{"formula": "BN", "sg": "F-43m", "case": "C on B's site next to C on N's site, charge +1, spin 1/2, about Cs symmetry, nucleus: C with 1 C at 1.50 Å and 3 B at 1.59 to 1.72 Å, part of the defect and with the most spin", "xc": "HSE06", "smallest-magnitude principal value of the ¹³C hyperfine tensor [MHz]": -21.9, "intermediate-magnitude principal value of the ¹³C hyperfine tensor [MHz]": -22.2, "¹³C hyperfine principal value Azz (largest in magnitude) [MHz]": 91.7, "core contribution to A_iso(¹³C) [MHz]": -42.5}
{"formula": "initially bare α-Al2O3(1-102), after adsorbing 4.1 HBr per nm²", "case": "reaction HBr(g) → HBr(surface, split or whole), 1.22 nm² cell", "xc": "RPBE//r2SCAN+rVV10", "remark": "not checked against measurements", "mean reaction energy between zero coverage and this coverage [eV]": -1.33, "average ΔE of reaction over the coverage range from 1.6 per nm² to the present coverage [eV]": -1.28}